First-principles data

Crystal & Symmetry & System & Theory & Remark & Result \\
\hline
(001) As$_2$Cr$_2$Sr surface & I4/mmm & top layer a half layer of Sr, then As & r2SCAN & - & surface energy 0.7 J/m² \\
luzonite-type In3GaAs4 & P-43m & (210) surface, ending in half a plane of InGa over As, from the bulk band edges & HSE06 & - & electron affinity 4.4 eV \\
ordered In$_{0.25}$Al$_{0.75}$Sb & P$\bar{4}$3m & $\mathrm{O_{Sb}}$ & HSE06 & - & transition level above valence band (+1/-1) 0.55 eV; transition level below conduction band (+1/-1) 0.96 eV \\
(001) O$_3$PbZr surface & I4/mcm & top layer PbO, then ZrO$_2$, from the bulk band edges & HSE06 & - & ionization potential 6.0 eV \\
beta-Mg$_2$O$_7$V$_2$ & - & $\mathrm{Eu_{Mg}}$, site 2i at 0.07 0.29 0.58 & r2SCAN with HSE06 band edges & - & transition level above valence band (+2/+1) 0.47 eV; transition level below conduction band (+2/+1) 3.85 eV; transition level above valence band (+1/0) 2.79 eV; transition level below conduction band (+1/0) 1.53 eV \\
Cu2 Mg1 Si1 Te4 & I-42m & silicon-on-magnesium antisite defect, growth conditions most conducive to defect formation & r2SCAN+rVV10 with HSE06 band edges & further charges may be stable & formation energy with Fermi level in mid gap 1.46 eV \\
Sc$_2$Se$_3$ & C2/m & $\mathrm{Se_{i}}$, in the growth that favours it most & r2SCAN with HSE06 band edges & further charges may be stable & formation energy with Fermi level in mid gap 1.34 eV \\
K2NiF4-type Ca$_2$O$_4$Si & - & $\mathrm{v_{Ca}}$ & HSE06 & further charges may be stable & transition level above valence band (+1/-2) 0.85 eV; transition level below conduction band (+1/-2) 5.28 eV \\
AgCu$_3$O$_2$ & R$\bar{3}$m & $\mathrm{H_{i}}$ & r2SCAN with HSE06 band edges & - & unpaired electrons (charge +1) 0.00; unpaired electrons (charge 0) 1; unpaired electrons (charge -1) 0.00 \\
BiSiSe3 & R-3 & F on Se's site, in the growth that favours it most & r2SCAN+rVV10 with HSE06 band edges & further charges may be stable & formation energy with Fermi level at valence band top (charge +1) 0.55 eV; formation energy with Fermi level at valence band top (charge -1) 1.65 eV \\
MnFe2B4 & Immm & (001) surface, ending in Fe over B & r2SCAN & - & work function 4.1 eV \\
Se$_2$Si & P2$_1$/c & $\mathrm{As_{Se}}$, site 4e at 0.49 0.19 0.73, in the growth that favours it most & r2SCAN+rVV10 with HSE06 band edges & - & formation energy with Fermi level at valence band top (charge +1) 0.46 eV; formation energy with Fermi level at valence band top (charge 0) 1.07 eV; formation energy with Fermi level at valence band top (charge -1) 2.71 eV \\